Computed values

When La substituting for Mo in 2H-MoTe2 [P63/mmc] (1 in 8) is calculated with rVV10 (remark: doubtful), the energy of substitution is 0.1 eV.